[r2SCAN] Si_Al at the Σ5 (310)[001] STGB in L1₂ Al3Sc, substituting on the most compressed Al site, one solute atom per 1.06 nm² (remark: not checked against measurements): solute segregation energy, referenced to a substitutional site in bulk Al3Sc (negative values favour segregation) = -0.55 eV